Within DFT-r2SCAN, tetragonal Pd$_{7}$MgAs$_{2}$ (space group I4/mmm) is found to have a room-temperature resistivity of 14.0 micro-ohm cm.